Simulation summary

Q: What does MACE-MPA-0 (machine-learned potential) give for Sr2In6Pb (P-3m1)?
A: The bulk modulus is 29 GPa.

Task: estimate the HSE06 result for Y2Ni3 (Cmce) (on the lattice of Sc2Ni3).
Answer: bulk modulus 177 GPa

Q: What does MACE-MPA-0 (machine-learned potential) give for BeAg2PbSe4 (I-4)?
A: The bulk modulus is 48 GPa.

Task: estimate the rVV10 result for Mo3VS8 (Pmm2).
Answer: bulk modulus 57 GPa

Q: What does r²SCAN give for Hf3Ru4Al (R-3m)?
A: The bulk modulus is 212 GPa.

Task: estimate the PET-OMat-S (machine-learned potential) result for Pb2FeAsO6 (Fm-3m) (remark: not the ground state).
Answer: bulk modulus 159 GPa

Q: What does PET-MAD-S 1.6 (machine-learned potential) give for Ta3Zn (Pm-3n) (on the lattice of Ta3Au)?
A: The bulk modulus is 131 GPa.

Q: What does PET-MAD-S 1.6 (machine-learned potential) give for RaSiCl6 (R-3)?
A: The bulk modulus is 21 GPa.